Formula & Space group & Method & Result \\
\hline
tetragonal Ru$_4$FeTa$_5$ & P4/mmm & r2SCAN + SOC & magnetocrystalline anisotropy energy per unit volume 0.83 MJ/m³; E$_{MAE}$ 0.80 meV per magnetic atom; magnetic polarization J (spin only) 0.09 T \\
orthorhombic HgGdRbSe$_3$ & Cmcm & r2SCAN+rVV10 & computed smallest direct band-gap energy E$_g$,dir 1.74 eV; computed band-gap energy (incl. SOC) 1.64 eV \\
tetragonal AlGa$_4$IrSc & P4/mmm & r2SCAN & DOS at the Fermi level 0.29 per eV per atom \\
orthorhombic Ru$_6$NbHf$_5$ & Immm & r2SCAN & reflectance at 450 nm 51 %; reflectance at 550 nm 51 %; reflectance at 633 nm 53 %; reflectance at 650 nm 53 % \\